AsGa3InP3 (space group No. 38); DFT-HSE06; calculated Eg (direct): 1.444 eV
As4Zr3 (space group No. 220), -2.4% [001] uniaxial strain, lateral dimensions fixed; DFT-HSE06; calculated energy gap: 0.00 eV
C2H6Cl5SeTa (space group Cmc21); HSE06+D3; calculated energy gap: 3.32 eV
Ag2Ba2S2Se (space group No. 12); DFT-PBEsol; hole effective mass (harmonic mean over directions): 0.713 m0; arithmetic mean of the Voigt and Reuss shear moduli: 20.05 GPa; isotropic Young's modulus in the Voigt–Reuss–Hill (VRH) scheme: 52.35 GPa; νH: 0.305; aggregate compressional wave velocity VP: 3.601 km s⁻¹
Al8CoGa4La2Pt (space group No. 139); DFT-r2SCAN; E_f: -0.67 eV/atom
IrTa9 (space group No. 12), +2% [010] uniaxial strain, lateral dimensions fixed; DFT-r2SCAN; ⟨dNN⟩: 2.805 Å; minimum distance from Ta to its nearest neighbors: 2.795 Å; longest Ta bond length in the first coordination shell: 3.339 Å
laitakarite (Bi4Se3), +2% biaxial strain in (10-10), no Poisson relaxation; rVV10; energy difference ΔE with respect to the unstrained lattice: 6.347 meV per atom; mean in-plane normal stress in the tension-positive convention: 1.520 GPa
CsRbPtH4 (space group I-4m2), +2% uniaxial strain along [100]; DFT-PBEsol; energy difference ΔE with respect to the unstrained lattice: 0.277 meV per atom; uniaxial tensile stress (negative in compression): 0.206 GPa